First-principles data

harmonic transition-state theory on r2SCAN+rVV10//rev-vdW-DF2 run on Rh(acac)(CO)2(a) → Rh(CO)2(a) + acac(a) on H-covered Rh(211), 11.2 H per nm², 1.78 nm² cell, acac: acetylacetonate (remark: the same calculation in rev-vdW-DF2 missed its lab check on clean surfaces' barriers; the slab's lower magnetic state isn't used; may be too fast, as any rise to the separated fragments isn't counted) finished: log10 of the forward rate constant in s⁻¹ at 200 °C = 9.0, log10 of the forward rate constant in s⁻¹ at 300 °C = 9.6, log10 of the forward rate constant in s⁻¹ at 400 °C = 10.1, log₁₀ of the reaction probability per gas-surface collision at 300 °C, without blocking by the layer = 0.0
r2SCAN ΔSCF on r2SCAN+rVV10 geometries run on hydroxylated wurtzite ZnO(0001), with 5.6 bridging OH per nm², O atom (bonded to H and C, and to Zn of the surface; donating an H bond to O) of intact adsorbed hexafluoroacetylacetone (enol), coverage 0.92 per nm² (remark: its lab check passed, but had no case like this; the slab has an unscreened polarization field; a bond of the surface opens) finished: final-state relaxation term in BE(O 1s) − BE(substrate O 1s) = 1.16 eV
HSE06 run on theta-Al2O3, vacancy–H defect pair (V(Al)–H(i)), charge +1, spin 3/2, on the Al site with 4 O at a mean 1.77 Å, about Cs symmetry, nucleus: H with 1 O at 0.96 Å, part of the defect, 6.31 Å from the atom with the most spin finished: ¹H Fermi contact coupling = -0.02 MHz, T(¹H) (A∥ = A_iso + 2T) = 0.86 MHz, integrated spin magnetization in the atom's Voronoi volume = 0.000 electrons
PBE0-D3(BJ)//ωB97X-D3(BJ) run on gas-phase dissociation Ti(NMe2)3(O2CH) → Ti(NMe2)2(O2CH) + NMe2 (remark: not checked against measurements) finished: energy required to break the bond at T = 0 K = 2.79 eV